- trigonal ordered CuCl0.5Br0.5 in P3m1, no. 156, +1.6% biaxial strain in the (0001) plane: PBE electron effective mass 0.17 m_0
- orthorhombic Ag2PbGeTe4 in Ama2, no. 40, -2.4% biaxial strain in the (001) plane: AM05 electron effective mass 0.38 m_0